ordered GeS1.5Se0.5 (#156)
functional: rev-vdW-DF2
a: 3.475 Å
c: 23.54 Å
ρ_calc: 4.322 g/cc
mean nearest-neighbour distance: 2.459 Å